With HSE06 on r2SCAN geometries, we obtain for a Zn atom (neighbours O at 1.96, 1.98, 1.98, 2.02 and 2.36 Å; nearest metal Ga at 3.07 Å; 2.06 Å from the defect) at an O vacancy holding one H (charge 0; as H on metal; the missing O was bonded to 2 Ga and 1 Zn; nearest metals Ga at 1.6 Å, Ga at 1.8 Å, Zn at 2.1 Å, Ga at 3.2 Å and Ga at 3.3 Å) in gallium zinc oxide (amorphous, 2 Ga per 1 Zn) (remark: not checked against measurements; a learned potential made the glass; the isotropic part lacks core polarization; this form is never the stable one in HSE06) an isotropic ⁶⁷Zn hyperfine coupling of -4.6 MHz, a principal ⁶⁷Zn hyperfine value (smallest in size) of -4.2 MHz, a principal ⁶⁷Zn hyperfine value (middle in size) of -4.7 MHz and a principal ⁶⁷Zn hyperfine value (largest in size) of -4.8 MHz.
With LAK on r2SCAN geometries, we obtain for a Zn atom (neighbours O at 1.97, 2.01, 2.02 and 2.03 Å; H at 1.74 Å; nearest metal Zn at 2.86 Å; 1.74 Å from the defect) at interstitial H (charge 0; as H on metal; nearest metals Zn at 1.7 Å, Zn at 1.8 Å, Zn at 2.5 Å, Zn at 2.8 Å and Zn at 2.8 Å) in indium zinc oxide (amorphous, 1 In per 3 Zn) (remark: a learned potential made the glass; the structure isn't a minimum in HSE06; the isotropic part lacks core polarization; this form is never the stable one in HSE06) an isotropic ⁶⁷Zn hyperfine coupling of -46.5 MHz, a principal ⁶⁷Zn hyperfine value (smallest in size) of -30.6 MHz, a principal ⁶⁷Zn hyperfine value (middle in size) of -46.2 MHz and a principal ⁶⁷Zn hyperfine value (largest in size) of -62.7 MHz.